Q: What does rev-vdW-DF2 give for the band of the C-C stretch of CH bonded to two C and Ru (the higher in wavenumber of 2 such; 2 modes per cell) at the reacting site before the step O-H* + O-Ru(C5H5)* → (O)2Ru* + CpH (earlier: RuCp2 binds at O-H and loses Cp as CpH) on amorphous SiO₂ surface carrying 4.1 × 10¹⁴ OH/cm² (1.5 nm² supercell) (remark: such values missed their lab check in r2SCAN+rVV10; one small patch, and a learned potential made the glass)?
A: The harmonic wavenumber (intensity-weighted mean) is 1340 cm-1.

Task: estimate the DFT (r2SCAN) result for a P-on-Si substitution complexed with a Si-on-Hf antisite in zircon-type HfO₄Si (charge +1, Cs symmetry, local vibrational mode: the highest of 2) (remark: its lab check passed, but had no case like this; the structure may be metastable in r2SCAN; may lie within the host's longitudinal optical band).
Answer: harmonic wavenumber 1170 cm-1